First-principles data

Crystal, Space group, Method, Unit-cell edge length a [Å], Unit-cell parameter c [Å]
PtNiAl2, "I-4m2, no. 119", DFT-r2SCAN, 3.615, 8.084